DFT results

AlCo3W2 (No. 65), in the unit cell of Ti2Co3Al | r²SCAN (remark: without LO-TO splitting) | top zone-centre optical mode 359 cm⁻¹
CdBa3O4 (No. 65), in the unit cell of Ba3SrO4 | PBEsol (remark: without LO-TO splitting) | top zone-centre optical mode 404 cm⁻¹
IrCuAl2 (Fm-3m) | PET-OMat-S (machine-learned potential) (remark: without LO-TO splitting) | top zone-centre optical mode 306 cm⁻¹
TiIr2 (Cmmm) | MACE-MPA-0 (machine-learned potential) (remark: without LO-TO splitting) | top zone-centre optical mode 272 cm⁻¹
La3GeTe2 (No. 164) | PET-OMAD-S (machine-learned potential) (remark: without LO-TO splitting) | top zone-centre optical mode 155 cm⁻¹
SnSe2 (stannic selenide) (No. 4) | r²SCAN (remark: without LO-TO splitting) | top zone-centre optical mode 248 cm⁻¹
Ti2Se (No. 194), in the unit cell of Ti2S | HISS (remark: without LO-TO splitting) | top zone-centre optical mode 410 cm⁻¹
ScAg5Si (P4/mmm) | PBEsol (remark: without LO-TO splitting) | top zone-centre optical mode 277 cm⁻¹
TaRbSBr4 (No. 5) | HSE06+D3 (remark: doubtful: it relaxed to a cell whose proportions differ from the given one's by over 8%; without LO-TO splitting) | top zone-centre optical mode 523 cm⁻¹
HgSr2O2Cl2 (No. 12) | PBEsol (remark: without LO-TO splitting) | top zone-centre optical mode 603 cm⁻¹
GeTe2 (germanium ditelluride) (No. 43), under biaxial strain of +3% in the (001) plane | PET-OMat-S+D3(BJ) (machine-learned potential) (remark: without LO-TO splitting) | top zone-centre optical mode 245 cm⁻¹
KHgBiF6 (P-6) | r²SCAN (remark: without LO-TO splitting) | top zone-centre optical mode 402 cm⁻¹